Computed values

LAK on r²SCAN geometries predicts that an O atom (bonded to 1 In, 2 Ga and 1 Zn; 3.61 Å from the defect) at interstitial H (charge +1; as a hydroxyl; nearest metals Zn at 2.5 Å, In at 2.7 Å, Ga at 3.2 Å, Ga at 3.4 Å and Zn at 3.5 Å) in amorphous InGaZnO4 of low density (5.24 g/cm³) (remark: such values missed their lab check; a learned potential made the glass) has a NQCC C_Q for ¹⁷O of -2.87 MHz.